Calculated properties

Within r²SCAN, CaCu5-type GdCo5 is found to have a crystal density of 9.02 g/cm3, an E_hull (compound itself excluded from the hull) of 10 meV atom⁻¹, a crystal binding energy relative to isolated atoms of 4.67 eV atom⁻¹ and a density of states at the Fermi level of 1.20 per eV per atom. When GdCo5 (P6/mmm) is measured, the density is 8.828 g/cm³ (CaCu5 type, X-ray density).
Within r²SCAN, L10 iron palladium is found to have a crystal density of 9.83 g/cm3, an E_hull (compound itself excluded from the hull) of 4 meV atom⁻¹, a crystal binding energy relative to isolated atoms of 4.49 eV atom⁻¹ and a density of states at the Fermi level of 0.61 per eV per atom.
PtSbTe (P2_13, No. 198) was studied in r²SCAN+rVV10, where its crystal density equals 10.40 g/cm3, its E_hull (compound itself excluded from the hull) equals 49 meV atom⁻¹, its crystal binding energy relative to isolated atoms equals 4.24 eV atom⁻¹ and its density of states at the Fermi level equals 0.43 per eV per atom.
cuprostibite (dicopper antimonide) was studied in r²SCAN+rVV10, where its crystal density equals 8.66 g/cm3, its crystal binding energy relative to isolated atoms equals 3.66 eV atom⁻¹ and its density of states at the Fermi level equals 0.264 per eV per atom. In the lab, it shows a density of 8.42 g/cm³ (cuprostibite, calculated from cell, natural mineral, X-ray).
ScTiN (Pmc2_1, No. 26) was studied in r²SCAN, where its crystal density equals 4.19 g/cm3, its E_hull (compound itself excluded from the hull) equals 178 meV atom⁻¹, its crystal binding energy relative to isolated atoms equals 5.79 eV atom⁻¹ and its density of states at the Fermi level equals 0.26 per eV per atom.
Within r²SCAN, wolframite indium niobate is found to have a crystal density of 6.22 g/cm3, an E_hull (compound itself excluded from the hull) of -54 meV atom⁻¹ and a crystal binding energy relative to isolated atoms of 5.88 eV atom⁻¹.
B4 magnesium sulfide was studied in PBEsol, where its crystal density equals 2.08 g/cm3 and its E_hull (compound itself excluded from the hull) equals 69 meV atom⁻¹. When MgS (NaCl type, Fm-3m) is measured, the density is 2.66 g/cm³.
TbSbO4 (P-1) was studied in HSE06, where its crystal density equals 7.60 g/cm3 and its E_hull (compound itself excluded from the hull) equals -72 meV atom⁻¹.